Simulation summary

| Compound | Symmetry | System | Functional | Remark | Result |
|---|---|---|---|---|---|
| Pb2Mo2NO5 | P4/mmm, tetragonal | - | DFT-HSE06 | - | electronic density of states near the Fermi level (within about 0.2 eV) 0.205 states/eV per atom |
| Y4ZrN5 | I4/m, tetragonal | - | DFT (LDA) | - | electronic density of states near the Fermi level (within about 0.2 eV) 0.148 states/eV per atom |
| ScRhGe | P-62m, hexagonal | -0.8% axial strain in the [11-20] direction | vdW-DF2 | - | electronic density of states near the Fermi level (within about 0.2 eV) 0.410 states/eV per atom |
| Si2H2Cl4 | P21/c | at 4 GPa | BLYP+D3(BJ) | without LO-TO splitting | ω_max(Γ) 2315 cm-1 |